HSE06 gives a lanthanum atom occupying a hafnium lattice site neighboring a carbon atom occupying an oxygen lattice site in ordered Hf0.5Zr0.5O2 (Pc) (polar orthorhombic phase, Hf and Zr in alternate (001) planes, charge 0, spin 1/2, on the O site with 2 Hf and 2 Zr at a mean 2.19 Å, about C1 symmetry, nucleus: O with 1 C at 1.40 Å, 1 Hf at 2.30 Å and 2 Zr at 2.30 Å, 1.4 Å from the atom with the most spin) (remark: this charge is never the stable one) a p contribution to the site's PAW-sphere spin magnetisation of 0.100 electrons.

r2SCAN with a full core hole predicts that an O atom (neighbours Ga at 1.92 Å (which has 5 O), In at 2.11 Å (5 O), In at 2.23 Å (6 O), In at 2.40 Å (4 O); 2.73 Å from the defect) at an O vacancy (charge 0; the missing O was bonded to 2 In and 1 Ga; nearest metals Ga at 1.6 Å, In at 2.0 Å, In at 2.3 Å, In at 3.6 Å and In at 3.7 Å) in amorphous oxide of In and Ga in the atomic ratio 1:1 (remark: such values missed their lab check; a learned potential made the glass) has an O K-edge XAS onset shift vs. the same atom in the defect-free structure of -0.59 eV and an O K-edge XAS spectral centroid relative to that of the same atom in the absence of the defect of -0.02 eV.

PBEsol ΔSCF on r2SCAN geometries predicts that Mg on Sc's site next to a vacancy of O in cubic Sc2O3 (Ia-3) (charge +1, on the Sc site with 6 O at 2.08 to 2.16 Å, atom: Mg with 5 O at 2.00 to 2.11 Å, part of the defect) (remark: such values missed their lab check, which had only other elements; the frozen core may make Mg's shifts 10 to 20% too large) has a ΔE_B(Mg 2p) relative to Mg_Sc (q = -1) of 0.41 eV.

r2SCAN+rVV10 gives sphalerite-type GaN with Mg and W occupying 25% and 8.33% of the cation sublattice, respectively (cell and ions relaxed to zero stress, single Ga32Mg12W4N48 SQS cell) an effective coordination number (ECN) of Ga of 3.8, a mean bond length at Ga sites of 1.947 Å, an effective coordination number (ECN) of Mg of 3.8, a mean bond length at Mg sites of 2.047 Å, an effective coordination number (ECN) of W of 4.0 and a mean bond length at W sites of 1.871 Å.

LAK on r2SCAN geometries gives an O atom (bonded to 1 In, 1 Ga and 2 Zn; 3.12 Å from the defect) at two interstitial H from a split H2 (charge 0; as one H on metal and a hydroxyl; the metals nearest to either H are Zn at 1.6 Å, Ga at 2.4 Å, Zn at 2.5 Å, Ga at 2.6 Å and Zn at 2.7 Å) in InGaZnO4 (amorphous, low density, 5.53 g/cm³) (remark: such values missed their lab check; a learned potential made the glass) a nuclear quadrupole coupling constant C_Q of ¹⁷O of -4.30 MHz.

r2SCAN+rVV10 gives the reaction AsH2C(CH3)3(g) → AsHC(CH3)3* + H* (dissociative adsorption; AsHC(CH3)3 goes to the In atom and H to the As atom) at a threefold atom at the trench's edge and the dimer atom that it bears (bare In and bare As) on clean (001) surface of InAs in the β2(2×4) structure (cell cross-section 2.96 nm² parallel to the surface) (remark: this method missed its lab check on barriers) an energy barrier measured from the adsorbed state of 1.08 eV, a transition state energy with respect to the isolated reactants of 0.06 eV and a ΔE‡_rev of 0.98 eV.

HSE06 gives a cobalt atom occupying a zinc lattice site in cubic ordered Mg0.125Zn0.875Se (F-43m) (ordered-alloy cell, site 4b, Se coordination number 4, mean interatomic distance to these Se atoms 2.47 Å) (remark: this method missed its lab check) a sole stable charge state of 0.00 e.

RPBE//rev-vdW-DF2 gives the reaction Al(C2H5)2(Cp)* → Al(C2H5)2* + (Cp)* on Al/Cu-terminated η2-CuAl(001) (axes b < c < a) (remark: this method puts whole depositions too far uphill; an adsorbate's ring lies on the surface, and has nearly left its metal) a reaction energy at infinite separation of the adsorbed species of -0.65 eV.

r²SCAN predicts that a molybdenum atom occupying a titanium lattice site in rutile (titanium dioxide) (N↑ − N↓ equivalent to 1 μB at q = +1 and 2 μB at q = 0) (remark: depends on the cell's size; the host also self-traps holes; from an extrapolated curve; such barriers missed their lab check, and real ones can be far lower) has an E_b (Marcus), hole capture, q = 0 of 0.65 eV.

r²SCAN gives a Zn atom (bonded to 4 O; to 5 O without the defect; 2.48 Å from the defect) at interstitial H (charge -1; as H on metal; nearest metals Zn at 1.6 Å, Zn at 1.7 Å, Zn at 2.5 Å, Zn at 3.0 Å and Ga at 3.0 Å) in amorphous oxide of Ga and Zn in the atomic ratio 1:5 (remark: such values missed their lab check; a learned potential made the glass; usually not the lowest form at this charge; includes a lasting rearrangement of the glass; the sign means little, as η is near 1) a ⁶⁷Zn quadrupolar coupling constant C_Q of -11.6 MHz and a η_Q of 0.96.

r²SCAN predicts that an extra S atom in amorphous Ta4N5 (in one cell, at the most stable site, with nearby atoms Ta 2.38, Ta 2.46, Ta 2.53, Ta 2.90 Å away, without zero-point energy) (remark: not checked against measurements; a most stable site has a host atom moved to another place, and a lower one may have been missed; a learned potential made the glass) has an incorporation energy per atom at the most stable site (triplet S2 gas reference) of -1.46 eV.

r²SCAN predicts that an O atom (bonded to 1 In and 2 Ga; to 1 In and 2 Zn without the defect; 2.78 Å from the defect) at interstitial H (charge -1; as H on metal; nearest metals Zn at 1.6 Å, Zn at 1.8 Å, In at 2.6 Å, Ga at 3.1 Å and Ga at 3.4 Å) in amorphous In-Ga-Zn oxide (In:Ga:Zn = 2:3:1) (remark: not checked against measurements; a learned potential made the glass; usually not the lowest form at this charge; includes a lasting rearrangement of the glass; without the cell's charged background, about 0.2 eV higher per unit of positive charge; with the core hole its sign may differ) has an initial-state ΔBE(O 1s) vs. the O mean in the defect-free film of -0.51 eV and an initial-state contribution to the O 1s binding energy shift, referenced to the same atom with no defect present of -0.20 eV.

LAK on r2SCAN geometries predicts that a Zn atom (neighbours O at 1.95, 1.96 and 1.97 Å; H at 1.70 Å; nearest metal Ga at 2.96 Å; 1.7 Å from the defect) at interstitial H (charge -1; as H on metal; nearest metals Zn at 1.7 Å, Ga at 1.7 Å, Ga at 2.6 Å, Ga at 2.6 Å and Ga at 3.3 Å) in amorphous oxide of Ga and Zn in the atomic ratio 5:1 (remark: such values missed their lab check; a learned potential made the glass; usually not the lowest form at this charge) has a ⁶⁷Zn quadrupolar coupling constant C_Q of 26.0 MHz and a η_Q of 0.37.

HSE06 predicts that a magnesium vacancy neighboring a sodium atom occupying a magnesium lattice site in rock-salt magnesium oxide (charge -1, spin 1, about C2v symmetry, nucleus: O with 6 Mg at 2.09 to 2.16 Å, 2.78 Å from the atom with the most spin, mean of 2 alike) has a p contribution to the site's PAW-sphere spin magnetisation of 0.060 electrons.

r2SCAN+rVV10 predicts that Co substituting for Al at the coincidence interface of Al3Sc(111) with two sheets of graphene (one solute atom per 0.87 nm², matched at 3:16 surface cells, rotated by 30°, graphene strained by 1.8% and 1.8%) (remark: not checked against measurements; an idealized interface, with no sites tried inside the graphene) has a solute segregation energy to the energetically preferred site from a substitutional site in bulk Al3Sc (negative if bound) of 0.38 eV.

r²SCAN predicts that O on N's site next to Sn on Ga's site in wurtzite GaN (P63mc) (in its lowest form at each charge) (remark: the pair may not be bound; not checked against measurements) has a P_min (q = +2, E_F at VBM), lowest principal value of the elastic dipole tensor P_ij (P > 0 for expansion) of 6.3 eV, a second-largest principal value of the elastic dipole tensor P_ij at q = +2 with the Fermi level at the valence band edge (positive sign for expansion) of 13.0 eV and a largest principal value of the elastic dipole tensor in charge state +2 with the Fermi level at the VBM (positive for lattice expansion) of 13.4 eV.

transition-state theory on r2SCAN+rVV10 predicts that an isolated S atom adsorbed on the basal plane of single-layer 1T-SnS2 (remark: this method missed its lab check on barriers; the prefactor is assumed, and may be tenfold off) has a hopping rate per path in the easiest direction at 25 °C of 0.92 s⁻¹, a hopping rate per path in the easiest direction at 100 °C of 440 s⁻¹, a hopping rate per path in the easiest direction at 250 °C of 530000 s⁻¹ and a hopping rate per path in the easiest direction at 400 °C of 2.9e+07 s⁻¹.

PBEsol gives bulk diffusion of Bi in Rh (remark: the same calculation in r2SCAN missed its lab check) an overall diffusion activation energy (migration plus any defect formation) of 3.51 eV.

r2SCAN+rVV10 predicts that the ligand transfer F* + CF3COOH → CF3COO* + HF, which hands CF3COO to a top Zn atom (originally bonded to 4 F and 1 O) on (10-10) surface of fluorinated wurtzite-type ZnO, 11.9 F atoms/nm² (simulation cell with a 1.34 nm² cross-section parallel to the surface) (remark: the product has a lower form; the surface is metastable, as it has a lower form) has a zero-point correction to ΔE_r, non-interacting reactants to non-interacting products of -0.08 eV.

optB86b-vdW on r2SCAN geometries predicts that Mo migration by the vacancy mechanism in RhAl (Pm-3m) (on Al's site, paired with a vacancy of Al) (remark: not checked against measurements) has an impurity–vacancy binding energy (positive if attractive) of 0.07 eV.

r²SCAN gives an In atom (bonded to 6 O; 3.73 Å from the defect) at an O vacancy (charge +2; the missing O was bonded to 3 In; nearest metals In at 2.1 Å, In at 2.3 Å, In at 2.4 Å, In at 3.0 Å and In at 3.2 Å) in a-InGaZnO (In:Ga:Zn = 5:1:6) (remark: such values missed their lab check, which had only other elements; a learned potential made the glass) a C_Q(¹¹⁵In) of -316 MHz and a η_Q of 0.31.

r2SCAN+rVV10 predicts that the reaction Si-Si + CH3OH → Si-OCH3 + H-Si of one molecule with one Si-Si bond in hydrogenated a-SiC containing 42 atom % H (Si40C44H60 supercell) (reactant complex, at a typical 2.38 Å Si–Si bond, attacked Si bonded to 3 C and 1 Si, leaving Si to 3 C and 1 Si at 97°, 109° and 115° to the bond) (remark: the glass is a bond-switching model) has a Bader charge on Si at the site of attack of 2.15 e, a Bader charge on the leaving Si atom of 2.01 e, a Bader charge of the molecule-derived O of -1.16 e and a net atomic charge of the transferred H from Bader analysis of 0.59 e.

RPBE//r2SCAN+rVV10 predicts that the reaction Sn(tfac)2* + 2 F* → Sn vacancy + SnF2(tfac)2(g) (tfac = trifluoroacetylacetonate) at a top Sn atom (originally bonded to 5 O and 1 F) on fluorinated rutile SnO2(110), with 9.3 F per nm² (1.29 nm² cell) (remark: not checked against measurements; a state may be metastable; sensitive to the slab's thickness) has a desorption energy of the volatile etch product of -1.17 eV.

r2SCAN+rVV10//rev-vdW-DF2 gives Mo(PF3)6 on the Si-terminated tetragonal MoSi2(112) surface at an initial I coverage of 3.6 atoms/nm² (1.65 nm² of surface per periodic cell) (remark: the same calculation in rev-vdW-DF2 missed its lab check on clean surfaces) an adsorption energy E_ads (negative = bound) of -0.74 eV and a ΔE_ads relative to the clean surface (positive = weaker adsorption) of -0.10 eV.